Ca2CoAl4Ge2 (I4/mmm) was studied in DFT-r2SCAN, where its real dielectric function ε<sub>1</sub>(633 nm) equals 11 and its dielectric loss factor ε″ at 633 nm wavelength equals 16.
YPd5Au2 (Pbam) was studied in DFT-r2SCAN, where its real dielectric function ε<sub>1</sub>(633 nm) equals -4.8 and its dielectric loss factor ε″ at 633 nm wavelength equals 19.
Pt2ZnGa (P4/mmm) was studied in DFT-r2SCAN, where its real dielectric function ε<sub>1</sub>(633 nm) equals -2.5 and its dielectric loss factor ε″ at 633 nm wavelength equals 9.5.
cubic Laves phase LuCo2 (Fd-3m) was studied in DFT-r2SCAN, where its real dielectric function ε<sub>1</sub>(633 nm) equals -0.51 and its dielectric loss factor ε″ at 633 nm wavelength equals 24.
tetragonal NdB<sub>2</sub>C<sub>2</sub> (P4/mbm) was studied in DFT-r2SCAN, where its real dielectric function ε<sub>1</sub>(633 nm) equals 0.78 and its dielectric loss factor ε″ at 633 nm wavelength equals 5.6.
Within DFT-r2SCAN, tetragonal Zr<sub>5</sub>AuIn<sub>4</sub> (P4/mmm) is found to have a real dielectric function ε<sub>1</sub>(633 nm) of 2.5 and a dielectric loss factor ε″ at 633 nm wavelength of 16.
Within DFT-r2SCAN, Ba2Cu2Zn3 (C2/m) is found to have a real dielectric function ε<sub>1</sub>(633 nm) of -7.5 and a dielectric loss factor ε″ at 633 nm wavelength of 14.
MnNi9Ge2 (P4/mmm) was studied in DFT-r2SCAN, where its real dielectric function ε<sub>1</sub>(633 nm) equals -10 and its dielectric loss factor ε″ at 633 nm wavelength equals 27.
hexagonal Sc<sub>3</sub>CuAu<sub>2</sub>In<sub>3</sub> (P-62m) was studied in DFT-r2SCAN, where its real dielectric function ε<sub>1</sub>(633 nm) equals -2.6 and its dielectric loss factor ε″ at 633 nm wavelength equals 22.
Within DFT-r2SCAN, tetragonal CaRh<sub>4</sub>In<sub>8</sub> (I4/mmm) is found to have a real dielectric function ε<sub>1</sub>(633 nm) of -2.3 and a dielectric loss factor ε″ at 633 nm wavelength of 11.
cubic CuZnGa (F-43m) was studied in DFT-r2SCAN, where its real dielectric function ε<sub>1</sub>(633 nm) equals -18 and its dielectric loss factor ε″ at 633 nm wavelength equals 8.6.
Within DFT-r2SCAN, Nb3Mn (Immm) is found to have a real dielectric function ε<sub>1</sub>(633 nm) of -10 and a dielectric loss factor ε″ at 633 nm wavelength of 28.
Within DFT-r2SCAN, orthorhombic ordered LaIn<sub>1.5</sub>Ga<sub>0.5</sub> (Pmm2) is found to have a real dielectric function ε<sub>1</sub>(633 nm) of 2.2 and a dielectric loss factor ε″ at 633 nm wavelength of 15.
Within DFT-r2SCAN, Ba3Rh2Zn4 (C2/m) is found to have a real dielectric function ε<sub>1</sub>(633 nm) of -3.4 and a dielectric loss factor ε″ at 633 nm wavelength of 16.
tetragonal Y<sub>4</sub>ScRu<sub>5</sub> (P4/mmm) was studied in DFT-r2SCAN, where its real dielectric function ε<sub>1</sub>(633 nm) equals 0.31 and its dielectric loss factor ε″ at 633 nm wavelength equals 12.
trigonal Ba<sub>3</sub>Cu<sub>2</sub>Zn<sub>2</sub>P<sub>4</sub> (P-3m1) was studied in DFT-r2SCAN, where its real dielectric function ε<sub>1</sub>(633 nm) equals 15 and its dielectric loss factor ε″ at 633 nm wavelength equals 9.8.
Within r2SCAN+rVV10, rhombohedral ordered LaTe<sub>0.5</sub>S<sub>0.5</sub> (R-3m) is found to have a real dielectric function ε<sub>1</sub>(633 nm) of -1.2 and a dielectric loss factor ε″ at 633 nm wavelength of 3.1.
IrCu2Zn (P4/mmm) was studied in DFT-r2SCAN, where its real dielectric function ε<sub>1</sub>(633 nm) equals -5.4 and its dielectric loss factor ε″ at 633 nm wavelength equals 24.
trigonal Ti<sub>3</sub>Cu<sub>4</sub>In<sub>2</sub> (P-3m1) was studied in DFT-r2SCAN, where its real dielectric function ε<sub>1</sub>(633 nm) equals 3.9 and its dielectric loss factor ε″ at 633 nm wavelength equals 20.
Within r2SCAN+rVV10, cubic Sr<sub>6</sub>Sn<sub>2</sub>ON (Fm-3m) is found to have a real dielectric function ε<sub>1</sub>(633 nm) of 8.6 and a dielectric loss factor ε″ at 633 nm wavelength of 2.1.
Within DFT-r2SCAN, orthorhombic CaCuAl<sub>2</sub> (Cmcm) is found to have a real dielectric function ε<sub>1</sub>(633 nm) of 0.62 and a dielectric loss factor ε″ at 633 nm wavelength of 19.
rhombohedral Ca<sub>4</sub>Ag<sub>3</sub>Si (R-3m) was studied in DFT-r2SCAN, where its real dielectric function ε<sub>1</sub>(633 nm) equals -8.6 and its dielectric loss factor ε″ at 633 nm wavelength equals 8.2.
rhombohedral BaPtZn<sub>2</sub> (R-3m) was studied in DFT-r2SCAN, where its real dielectric function ε<sub>1</sub>(633 nm) equals -5.7 and its dielectric loss factor ε″ at 633 nm wavelength equals 10.
Within DFT-r2SCAN, Cu2IrS4 (Imma) is found to have a real dielectric function ε<sub>1</sub>(633 nm) of 3.2 and a dielectric loss factor ε″ at 633 nm wavelength of 7.1.
infinite-layer LaNiO<sub>2</sub> was studied in r2SCAN+U, where its real dielectric function ε<sub>1</sub>(633 nm) equals 5.2 and its dielectric loss factor ε″ at 633 nm wavelength equals 2.0.
trigonal CsKCd<sub>2</sub>BiSb (P3m1) was studied in r2SCAN+rVV10, where its real dielectric function ε<sub>1</sub>(633 nm) equals 13 and its dielectric loss factor ε″ at 633 nm wavelength equals 7.5.
Mg3Ag (P63/mmc) was studied in DFT-r2SCAN, where its real dielectric function ε<sub>1</sub>(633 nm) equals -21 and its dielectric loss factor ε″ at 633 nm wavelength equals 15.
tetragonal TiTa<sub>2</sub>Rh<sub>9</sub> (P4/mmm) was studied in DFT-r2SCAN, where its real dielectric function ε<sub>1</sub>(633 nm) equals 16 and its dielectric loss factor ε″ at 633 nm wavelength equals 48.
Within DFT-r2SCAN, tetragonal Rh<sub>2</sub>CrGe (I4/mmm) is found to have a real dielectric function ε<sub>1</sub>(633 nm) of 14 and a dielectric loss factor ε″ at 633 nm wavelength of 37.
Within r2SCAN+rVV10, BaSrZnGa (R3m) is found to have a real dielectric function ε<sub>1</sub>(633 nm) of -6.2 and a dielectric loss factor ε″ at 633 nm wavelength of 12.
tetragonal ScWRu<sub>2</sub> (P4/mmm) was studied in DFT-r2SCAN, where its real dielectric function ε<sub>1</sub>(633 nm) equals 12 and its dielectric loss factor ε″ at 633 nm wavelength equals 38.
Within DFT-r2SCAN, cubic ScNiRhZn (F-43m) is found to have a real dielectric function ε<sub>1</sub>(633 nm) of -2.9 and a dielectric loss factor ε″ at 633 nm wavelength of 15.